{"formula": "Ce3InP", "sg": "Pm-3m", "xc": "GGA-PBE", "formation energy from the elements [eV per atom]": -0.55}
{"formula": "Cs2PbI2Cl2", "sg": "I4/mmm", "xc": "r²SCAN", "r2SCAN electronic dielectric constant": 3.49}
{"formula": "EuRe2B6", "sg": "Immm, #71", "xc": "r²SCAN", "incompressibility [GPa]": 256}
{"formula": "Pb2PtI6", "sg": "P-1, #2", "xc": "HSE", "theoretical E_g (direct) [eV]": 2.31}
{"formula": "SrSnSiO5", "sg": "C2/c", "xc": "PBEsol, at 300 K with vibrations", "PBEsol volume at 300 K including vibrational effects [A^3/atom]": 13.02}
{"formula": "Cs4Au2O", "sg": "I-42m, #121", "xc": "a fit to the RPA's screening (on r2SCAN's bands)", "range-separation parameter of the model dielectric function [Å⁻¹]": 1.12}
{"formula": "SrPa2O6", "sg": "P-31m, #162", "xc": "r²SCAN", "density [g cm⁻³]": 7.00, "E_coh [eV per atom]": 7.20}
{"formula": "KAsSe2", "sg": "Cc", "xc": "r²SCAN", "formation energy from the elements [eV per atom]": -0.73}